First-principles data

crystal	space group	system	method	remark	E_vac − E_CBM [eV]
HfS2	-	Hf-site Ti in a sheet, 6.25% Ti doping	sX-LDA	-	5.42
trigonal LuCuZnAs2	P3m1	(11-20) facet, 6.0 Å thin film	DFT (r2SCAN)	-	3.91
MgAg2GeS4	I-4	(100) surface, 14.1 Å film	DFT (PBEsol)	-	4.97
tetragonal HfWO4	I41md	(110) facet, 4.8 Å thin film	DFT (r2SCAN)	-	4.25
monoclinic NaAgF2	C2/m	(100) facet, 5.4 Å thin film	HSEsol	-	3.05
tetragonal KTaN2	I-42d	(110) facet, 8.2 Å thin film	SCAN+rVV10	-	2.51
1T-PtSe2	-	freestanding sheet, 1 layer thick	DFT-LDA	-	4.56
tetragonal CaC4O4	I41/amd	(110) facet, 4.9 Å thin film	rVV10	-	3.22
triclinic Cs2ThH2S4	P-1	(110) facet, 13.1 Å thin film	DFT (r2SCAN)	-	1.93
tetragonal Zr5Te4	I4/m	(001) facet, 3.8 Å thin film	hybrid DFT (HSE06)	-	3.46
orthorhombic GaSBr	Pmn21	freestanding sheet, 1 layer thick	rVV10	-	4.66
trigonal SrRuFeO6	P312	(11-20) facet, 10.1 Å thin film	r²SCAN+rVV10	-	5.59
trigonal Hf2CN4	P-3m1	(11-20) facet, 5.3 Å thin film	DFT (PBEsol)	-	3.31
tetragonal Zn2SiO4	I-42m	(101) facet, 8.1 Å thin film	BEEF-vdW	-	4.54
hexagonal La2PtSe	P63/mmc	(11-20) facet, 6.2 Å thin film	vdW-DF2	-	3.27
YBiO2I2	-	freestanding sheet	HISS	doubtful	4.19
orthorhombic Cd3Se2Te	Imm2	(010) facet, 13.2 Å thin film	EV93	-	3.68
hexagonal WSTe	P63mc	freestanding sheet, thickness of 2 layers	HSE06@PBE	doubtful	2.76
CaHOF	Pmn21	(100) surface, 8.8 Å film	r²SCAN+rVV10	-	1.03
tetragonal BeCdSe2	I-42d	(110) facet, 4.0 Å thin film	HSEsol	-	3.25
Pb4SnSeTe4	R-3m	(11-20) surface, 9.0 Å film	r²SCAN+rVV10	-	3.78
Rb2ZrBr6	-	slab model of the (111) surface, with a thickness of about 12 Å, orientation given in the ordered crystal's own axes	DFT (PBEsol)	-	3.56
KLiS	P63/mmc	(11-20) surface, 8.3 Å film	r²SCAN+D3(BJ)-ATM	-	1.38
trigonal SrCa2O3	P-3m1	(10-10) facet, 6.0 Å thin film	DFT (r2SCAN)	-	1.10